[TM] Cd8S6TeSe (space group Pm) (remark: doubtful: it includes the strain energy of another functional's geometry): formation energy = -0.5 eV per atom
[DFT-r2SCAN] WAs₂ (tungsten diarsenide) (space group C2/m), Ru on the W site, substituted fraction x = 1/12: density of states within about 0.4 eV of the Fermi level = 0.360 states/eV per atom